monoclinic TiNb2C3 in C2/m, nitrogen incorporated on the carbon sublattice (NC) (site 1 of 2), 1 out of 18 / HSE06 / D(E) averaged from about 0.4 eV below to about 0.4 eV above EF 0.253 states/eV per atom
Ca2Pt3Zn in R-3m, neutral N interstitial, 24-atom cell / optB88-vdW / D(E) averaged from about 0.4 eV below to about 0.4 eV above EF 0.364 states/eV per atom
cubic CrMoV2 in Fm-3m / HSE12s / D(E) averaged from about 0.4 eV below to about 0.4 eV above EF 0.837 states/eV per atom
tetragonal Al5Ta4 in I4/mmm, neutral aluminum-site vacancy (VAl) (next to 8 Al and 4 Ta), simulation box of 27 atoms / HSE06 / D(E) averaged from about 0.4 eV below to about 0.4 eV above EF 0.322 states/eV per atom
delta′-NbN in P63/mmc, lead incorporated on the niobium sublattice (PbNb), 1 out of 18 / optB88-vdW / D(E) averaged from about 0.4 eV below to about 0.4 eV above EF 0.261 states/eV per atom
hexagonal ordered Cu3In0.5Ga0.5 in P-6m2 / LDA / D(E) averaged from about 0.4 eV below to about 0.4 eV above EF 0.310 states/eV per atom
cubic RuMoWV in F-43m, neutral tungsten-site vacancy (v_W), simulation box of 32 atoms / HSE06 / D(E) averaged from about 0.4 eV below to about 0.4 eV above EF 0.519 states/eV per atom
TaSn3S7Se in P3m1, Sb substituting for Ta, 1 in 4 / rVV10 / D(E) averaged from about 0.4 eV below to about 0.4 eV above EF 0.181 states/eV per atom
Mg2Ta2Ir3 in R-3m, Ag substituting for Ir (11-fold site), 1 in 12 / r²SCAN-L / D(E) averaged from about 0.4 eV below to about 0.4 eV above EF 0.408 states/eV per atom
monoclinic Cu3Pt2 in Pm, neutral nitrogen at an interstitial site (N_i), simulation box of 30 atoms / vdW-DF-cx / D(E) averaged from about 0.4 eV below to about 0.4 eV above EF 0.550 states/eV per atom
triclinic InPtF6 in P-1, neutral lithium at an interstitial site (Li_i), simulation box of 32 atoms / LDA / D(E) averaged from about 0.4 eV below to about 0.4 eV above EF 0.337 states/eV per atom
tetragonal Al2NiCoIr2Zr2 in P-4m2 / r²SCAN / D(E) averaged from about 0.4 eV below to about 0.4 eV above EF 0.447 states/eV per atom / electron spin polarization in an energy window around EF 27.32 % / largest on-site spin moment 1.441 μB
tetragonal AgV4Te8 in I-4m2, neutral vanadium interstitial, simulation box of 26 atoms / HSE06 / D(E) averaged from about 0.4 eV below to about 0.4 eV above EF 0.279 states/eV per atom / electron spin polarization in an energy window around EF 14.03 % / total magnetization of the cell 17.85 μB / largest on-site spin moment 2.641 μB
Sc3Ir3Ge2Si in P31m, Pd substituting for Ir, 1 in 9 / r²SCAN+SOC / D(E) averaged from about 0.4 eV below to about 0.4 eV above EF 0.348 states/eV per atom
orthorhombic Pt2Pd4Ge3 in Amm2 / vdW-DF2 / D(E) averaged from about 0.4 eV below to about 0.4 eV above EF 0.318 states/eV per atom
Ba3Cu3Si2 in R-3m, neutral Ba-on-Cu antisite, 32-atom cell / BEEF-vdW / D(E) averaged from about 0.4 eV below to about 0.4 eV above EF 0.512 states/eV per atom